## the reaction CHCHO* + O* → CHCO* + OH* on Ir(100)
RPBE//rev-vdW-DF2 results
remark: not checked against measurements
energy of reaction with all species adsorbed separately: -0.46 eV

## amorphous Ga2O3, O atom (bonded to 3 Ga at 1.88 to 2.01 Å), defect-free, quenched sample 7
r²SCAN results
remark: such values missed their lab check; a learned potential made the glass
electric quadrupole coupling constant C_Q of the O-17 nucleus: 4.84 MHz
quadrupolar asymmetry parameter η_Q: 0.73

## HfO2 (Pca21), C on O's site next to C on O's site, charge +1, spin 1/2, on the O site with 4 Hf at a mean 2.18 Å and the O site with 4 Hf at a mean 2.18 Å, about C1 symmetry
HSE results
remark: the electron may be partly the host's own
total spin population on the C atoms: 0.55 electrons
total spin population on the Hf atoms: 0.26 electrons
total spin population on the O atoms: 0.19 electrons

## gas-phase dissociative electron attachment e⁻ + YCl3(PMe3) → YCl2(PMe3) + Cl⁻
B2GP-PLYP-D3(BJ)//ωB97X-D3(BJ) results
remark: not checked against measurements
thermodynamic energy threshold E_thr at 0 K: 2.31 eV

## zinc oxide (ZnO), N_O-Ga_Zn complex, charge +1, spin 1/2, about Cs symmetry, nucleus: Ga with 3 O at 1.87 to 1.88 Å and 1 N at 1.89 Å, part of the defect, 1.89 Å from the atom with the most spin
PBEsol on HSE06 geometries results
remark: the isotropic part lacks core polarization
gallium-69 contact hyperfine constant: -78.7 MHz
b(⁶⁹Ga) (axial hf term, A∥ = a + 2b): 2.09 MHz

## layered hexagonal (held flat) GaN with Ca on 8.33% of the cation sites and Zr on 8.33% of the cation sites, clamped to the wurtzite phase's (0001) plane at 0% biaxial strain, one quasi-random Ga40Ca4Zr4N48 cell
r²SCAN+rVV10 results
effective coordination of Ga atoms: 3.1
d_mean(Ga), bond length: 1.866 Å
effective coordination of Ca atoms: 4.2
d_mean(Ca), bond length: 2.198 Å
effective coordination of Zr atoms: 4.0
d_mean(Zr), bond length: 2.053 Å

## aluminum nitride (AlN), Ge_Al-Ge_Al complex, charge -1, spin 1/2, about Cs symmetry, nucleus: Ge with 4 N at 1.88 to 2.01 Å, part of the defect and with the most spin
HSE results
remark: this charge is never the stable one
e²qQ/h of ⁷³Ge: -35.1 MHz
electric field gradient asymmetry parameter: 0.52
site spin magnetisation (Voronoi-cell integration): 0.282 electrons
local s-channel spin population (PAW-sphere projection): 0.164 electrons
p contribution to the site's PAW-sphere spin magnetisation: 0.055 electrons
d contribution to the site's PAW-sphere spin magnetisation: 0.012 electrons

## intermetallic Ni₂Al₃ (P-3m1), vacancy-mediated migration of lithium, at an Al lattice site with a paired Al vacancy, rich limits bounded by the pure elements or by spontaneously forming vacancies, no competing compounds included
optB86b-vdW on r²SCAN geometries results
remark: the same calculation in r2SCAN missed its lab check; an upper bound; diffusion in real samples may be far faster
diffusion activation energy at the equilibrium vacancy concentration under Ni-rich conditions: 2.57 eV
diffusion activation energy at the equilibrium vacancy concentration under Al-rich conditions: 3.60 eV

## rhodium (Rh) (Fm-3m), (111) cleavage through a layer of substitutional Re on Rh sites, Re coverage 4.0 atoms nm⁻² or 1 per 4 primitive 1×1 cells, no net cell charge, cleavage through a 2.19 Å interlayer gap
PBEsol on rescaled r²SCAN geometries results
remark: not checked against measurements; may be of another magnetic state
change in unrelaxed cleavage energy per Re atom with respect to the pristine crystal: 0.62 eV
ideal cleavage strength (rigid separation, estimated at the opening where the r2SCAN stress peaks): 40.2 GPa
estimated change in peak cohesive stress (σ_max − σ_max,pure)/σ_max,pure at the r2SCAN peak-traction opening: 6.2 %

## a-Hf₀.₅Zr₀.₅O₂/a-SiO₂ stack, Si atom (bonded to 3 O at 1.53 to 1.55 Å; 2.0 Å from the defect's centre; 3.5 Å into the amorphous SiO2 from the interface) at an O vacancy (charge +2; 3.1 Å into the amorphous SiO2 from the interface) in a stack
HSE06 ΔSCF results
remark: atoms' shifts narrowly missed their lab check; one small model of the interface; includes a wider rearrangement of the stack; the frozen core made Si's shifts 12% too large in test molecules
Si 2p core-level shift relative to the same atom in the defect-free structure: 2.06 eV

## nickel monoaluminide (NiAl) (Pm-3m), interstitial hydrogen paired with off-centre substitutional oxygen on the nickel site, CsCl structure type, 108-site supercell model, r = 2.47 Å, 2 common host neighbors, H next to 2 Ni and 2 Al, O next to 4 Al and 1 Ni
RPBE on rescaled r²SCAN geometries results
remark: not checked against measurements; the lone H has another site of nearly the same energy; may include binding to the vacancy beside O
binding energy E_b (positive values indicate an attractive interaction): 0.101 eV

## uncovered Pt(111) substrate, recoil ejection of Pt from the surface, Pt recoil of 10.52 eV, one trajectory, polar 25° from the outward normal, azimuth random among open directions, the Pt being the highest atom with 9 bonds to surface Pt atoms, 0.80 nm² cell, 0 K
r²SCAN molecular dynamics results
strongest attractive force pulling the platinum atom back towards the surface: 3.06 eV/Å
outward z-displacement of Pt at max. force: 2.33 Å
trajectory angle to the surface normal upon detachment of the platinum: 63 °
lateral translational energy of Pt upon detachment from the surface: 2.22 eV
slab KE as Pt clears the surface: 0.33 eV
greatest atomic displacement in the substrate at the instant the recoiling Pt escapes: 0.50 Å

## amorphous InGaZnO4, Ga atom (bonded to 4 O; 3.90 Å from the defect) at an O vacancy with one H 2.7 Å away (charge -1; as H on metal; the missing O was bonded to 1 In and 2 Zn; the metals nearest to the vacant site are Zn at 1.2 Å, Zn at 1.8 Å, In at 2.3 Å, Ga at 2.9 Å and Ga at 2.9 Å)
LAK on r²SCAN geometries results
remark: such values missed their lab check; a learned potential made the glass; metals trap two of the electrons, and in HSE06 such forms are almost never as stable as charge +1
⁷¹Ga QCC (C_Q): 11.4 MHz

## the reaction Mo(NH3)P(PF3)3* → Mo(NH3)P(PF3)2* + PF3* on Mo/N-terminated β-Mo2N(001)
harmonic transition-state theory on RPBE//rev-vdW-DF2 results
log10(k_f/s⁻¹) at 200 °C: 5.6
log10(k_f/s⁻¹) at 300 °C: 7.1
log10(k_f/s⁻¹) at 400 °C: 8.2
log10 of the backward rate constant in site⁻¹ s⁻¹ at 300 °C and unit coverages: -1.5

## H at an interstitial site in amorphous In-Ga oxide (In:Ga = 1:2 at. ratio), 180-atom supercell, sample 7, E_F at the CBM, referenced to ½H₂
DD-PBE0 results
remark: a learned potential made the glass; not checked against measurements
formation energy at the most stable site in charge state +1: -0.50 eV

## zinc-blende GaP (F-43m), Ge on P's site, charge -1, atom: Ga with 1 Ge at 2.37 Å and 3 P at 2.37 Å, 2.4 Å from the defect
r²SCAN results
QTAIM atomic charge of Ga in the ground state: 0.64 e
Δq_Bader(Ga) relative to the pristine bulk: -0.16 e

## low-cristobalite SiO₂(101) with 4.9 single silanol groups per square nanometre, reaction O-Mn(EtCp)* + NH3 → O-Mn(NH2)* + EtCpH (co-reactant's ligand exchange; following O-H* + Mn(EtCp)2 → O-Mn(EtCp)* + EtCpH; the grafted Mn is bonded to one O and one OH of the surface), lateral cell area of 1.63 nm²
RPBE//r²SCAN+rVV10 results
remark: not checked against measurements
adsorption energy prior to reaction, negative for binding: -0.35 eV
energy of reaction from isolated reactants to isolated products, at the best site identified: 0.18 eV

## the reaction MoO2(acac)2* + O* → MoO2(CH3C(O)CC(CH3)O)(acac)* + OH* on Mo(110) precovered with 9.1 O per nm², 1.75 nm² cell, acac: acetylacetonate
harmonic transition-state theory on r²SCAN+rVV10//rev-vdW-DF2 results
remark: the same calculation in rev-vdW-DF2 missed its lab check on clean surfaces' barriers; may be too fast, as any rise to the separated fragments isn't counted
common logarithm of the rate constant of the forward reaction in s⁻¹ per site, at 200 °C and unit coverages: -3.7
common logarithm of the rate constant of the forward reaction in s⁻¹ per site, at 300 °C and unit coverages: -0.8
common logarithm of the rate constant of the forward reaction in s⁻¹ per site, at 400 °C and unit coverages: 1.2

## a-In–Ga–Zn–O with cation ratio In:Ga:Zn = 3:1:1, O atom (bonded to 4 In; 2.90 Å from the defect) at an O vacancy (charge +2; the missing O was bonded to 2 In and 1 Ga; nearest metals Ga at 2.1 Å, In at 2.2 Å, In at 2.3 Å, In at 3.1 Å and Zn at 3.4 Å)
LAK on r²SCAN geometries results
remark: such values missed their lab check; a learned potential made the glass
electric quadrupole coupling constant C_Q of the O-17 nucleus: -1.50 MHz

## Al(N(CH₃)₃)(ads) on RuAl(110) terminated by a mixed Al/Ru layer
rev-vdW-DF2 results
net charge of the adsorbed species by Bader analysis: 1.41 e
work function change upon adsorption at one adsorbate per 1.01 nm²: -2.05 eV
ω_max of the adsorbate (harmonic): 3036 cm⁻¹

## a shorted capacitor of polar (Pca21) Hf0.5Zr0.5O2 (001) between Ni(001) electrodes, 8 cation planes thick, ordered alloy, fcc Ni strained to fit the film, abrupt single-domain model, polarization counted from cubic fluorite
PBEsol with a finer k-mesh on r²SCAN+rVV10 geometries results
remark: the same calculation in r2SCAN+rVV10 missed its lab check; includes any change in the interface's bonding
electron barrier with polarization pointing away from the electrode minus that with it pointing toward the electrode: -0.44 eV

## (10-10) surface of ruthenium, initially bare, with 13.1 oxygen atoms added per square nanometer, recoil ejection of O from the surface, outermost O atom with 2 O-Ru bonds to the surface, 5.101 eV recoil along the outward surface normal, 0.92 nm² cell, 0 K, single trajectory
r²SCAN molecular dynamics results
strongest attractive force pulling the oxygen atom back towards the surface: 5.24 eV/Å
outward z-displacement of O at max. force: 0.53 Å
trajectory angle to the surface normal upon detachment of the oxygen: 10 °
lateral translational energy of O upon detachment from the surface: 0.01 eV
slab KE as O clears the surface: 0.19 eV
greatest atomic displacement in the substrate at the instant the recoiling O escapes: 0.12 Å

## near-interface Ga_Hf in an a-HfO₂/a-In₃GaZn₂O₈ stack, at a depth of 1.2 Å in amorphous HfO₂ from interface 2, 6-fold coordinated by O
TASK results
remark: one site in one model; a metastable level in HSE06; involves a charge at which the stack's own anions bond to each other; the same calculation in HSE06 missed its lab check
defect level (+1/0) above E_V of a-In₃GaZn₂O₈: 0.67 eV

## SiH₂I₂(ads) → SiHI₂(ads) + H(ads) over Cp-precovered (1.9 per nm²) Co/Si-terminated CoSi(100), lateral cell area: 1.56 nm²
harmonic transition-state theory on r²SCAN+rVV10//rev-vdW-DF2 results
remark: the same calculation in rev-vdW-DF2 missed its lab check on clean surfaces' barriers; it may split as it lands; the slab's lower magnetic state isn't used
log10(k_f/s⁻¹) at 200 °C: 9.1
log10(k_f/s⁻¹) at 300 °C: 9.9
log10(k_f/s⁻¹) at 400 °C: 10.4

## a-In–Ga–Zn–O with cation ratio In:Ga:Zn = 1:4:1, O atom (bonded to 2 Ga and 2 Zn; 3.01 Å from the defect) at an O vacancy holding one H (charge +1; as H on metal; the missing O was bonded to 1 In, 1 Ga and 2 Zn; nearest metals Zn at 1.9 Å, Zn at 1.9 Å, In at 2.2 Å, Ga at 2.5 Å and Ga at 3.6 Å)
LAK on r²SCAN geometries results
remark: such values missed their lab check; a learned potential made the glass
electric quadrupole coupling constant C_Q of the O-17 nucleus: -2.48 MHz

## gallium arsenide (GaAs) (F-43m), Cu_Ga substitutional defect in the Ga core of a pure-edge Lomer dislocation, Burgers vector 1/2⟨110⟩, line along ⟨110⟩, glide plane (001), core structure: 5/7 ring, one defect per 16.0 Å of line
r²SCAN results
remark: the crystal between the cell's cores is strongly sheared
nearest-neighbor distance of Cu at the dislocation core, charge state -1: 2.35 Å
Löwdin atomic charge of Cu at the dislocation core (defect charge state -1): 0.78 e
Hirshfeld moment on the Cu atom at the dislocation core (q = -1): 0.20 μ_B
lowest-energy site to core center distance (q = -1): 9.0 Å
ΔV/V (Voronoi) of its most favorable site in the clean core (q = -1): 1.5 %

## diamond(111), with one H on each top C atom, after adsorbing 1.1 HCl per nm², reaction HCl(g) → HCl(surface, split or whole), A = 0.88 nm² per surface cell
RPBE//r²SCAN+rVV10 results
remark: r2SCAN+rVV10 missed its lab check on metals; a rebuilt layer, which a real surface needn't reach
mean reaction energy between zero coverage and this coverage: 3.30 eV

## β-Si₃N₄(0001) with 6.0 NH₂/nm² and 6.0 NH/nm², band of the N-H stretch of weakly hydrogen-bonded NH bonded to two Si (one mode per cell) at the reacting site before the step N-H* + N-HfCl3* → (N)2HfCl2* + HCl (earlier: HfCl4 binds at N-H and loses Cl as HCl), A_cell = 1.5 nm²
r²SCAN+rVV10 results
average bond length for the stretching mode: 1.014 Å
Cartesian force constant of the bonded pair projected onto the bond axis: 40.6 eV/Å²
H-bond length d(H···N): 2.38 Å

## a-In-Ga-O (cation ratio In:Ga = 3:1), O atom (bonded to 3 In; 2.57 Å from the defect) at an O vacancy holding two H (charge +2; as one H on metal and a hydroxyl; the missing O was bonded to 2 In and 2 Ga; nearest metals Ga at 1.8 Å, In at 2.4 Å, Ga at 2.4 Å, In at 2.4 Å and Ga at 3.4 Å)
r²SCAN results
remark: such values missed their lab check; a learned potential made the glass
electric quadrupole coupling constant C_Q of the O-17 nucleus: 4.60 MHz
quadrupolar asymmetry parameter η_Q: 0.44

## a-In–Ga–Zn–O with cation ratio In:Ga:Zn = 3:2:1, O atom (bonded to 2 Ga and 1 Zn at 1.86 to 1.93 Å), defect-free quenched configuration #7
r²SCAN results
remark: such values missed their lab check; a learned potential made the glass
electric quadrupole coupling constant C_Q of the O-17 nucleus: 4.95 MHz
quadrupolar asymmetry parameter η_Q: 0.65

## single Re adatom on the Pd(111) surface
transition-state theory on RPBE with PBEsol's prefactor results
remark: the same calculation in r2SCAN+rVV10 missed its lab check on barriers; functionals disagree on its spin; the slab's magnetism may be an artefact; only a scale, as the barrier is under 3 kT
jump rate per path along the easiest diffusion direction at 25 °C: 3.3e+11 s⁻¹
jump rate per path along the easiest diffusion direction at 100 °C: 5.3e+11 s⁻¹
jump rate per path along the easiest diffusion direction at 250 °C: 9.1e+11 s⁻¹
jump rate per path along the easiest diffusion direction at 400 °C: 1.2e+12 s⁻¹

## clean Si(001)-2×1, band of the scissor of GeH2 bonded to Ge (mixed with the scissor of GeH2 bonded to two Ge; one mode per cell) at the reacting site after the step Ge2H6(g) → Ge2H5* + H* (at the two atoms of one dimer (bare Ge and bare Ge)), 2.4 nm² cell
r²SCAN+rVV10 results
remark: not checked against measurements; the product may have lower forms
IR intensity per cell from the dynamic dipole normal to the surface: 0.8 km/mol